DFT results

HSE predicts that the Pt_Si–H_i pair in diamond cubic silicon in Fd-3m (charge 0, spin 1/2, about Cs symmetry, nucleus: Si with 4 Si at 2.35 to 2.36 Å, 5.94 Å from the atom with the most spin, mean of 2 alike) has a net unpaired spin inside the atomic Voronoi polyhedron of 0.032 electrons, a s-orbital spin population in the atom's PAW sphere of 0.003 electrons, a p-projected spin magnetization within the atom's PAW sphere of 0.013 electrons and a d-orbital spin population in the atom's PAW sphere of 0.001 electrons.